compound	symmetry	theory	static dielectric constant	measured
beta-barium hexafluorozirconate	-	r2SCAN meta-GGA	10	-
PtK2As2S6	P-3	r2SCAN meta-GGA	10	-
AlRbSiO4	Pna21	r2SCAN meta-GGA	7	-
cubic MgAgF3	-	HSE06 hybrid DFT	20	-
Be4O(SO4)3	F-43c	r2SCAN+rVV10	3	-
CuAlP4	P41	r2SCAN meta-GGA	11	-
CsK2OI	P4/mmm	r2SCAN+rVV10	12	-
HfBeCu2Te4	P-42m	r2SCAN meta-GGA	8	-
Mg2SiTe4	Pnma	r2SCAN meta-GGA	12	-
ThLuO3Br	P4/nmm	r2SCAN+rVV10	21	-
BiCa2TlTe4	Cmmm	r2SCAN+rVV10	44	-
PtRb2Te2	Immm	r2SCAN+rVV10	9	-
monoclinic sodium antimony disulfide	-	r2SCAN meta-GGA	24	-
lithium strontium orthosilicate (Li2SrSiO4)	P3121	r2SCAN meta-GGA	8	-
lithium tetraiodoaluminate (LiAlI4)	Pmn21	r2SCAN+rVV10	8	-
Ga2S3	Cmc21	r2SCAN+rVV10	10	Ga2S3 (γ, F-43m): static permittivity 7.5 (298 K, infrared reflectivity)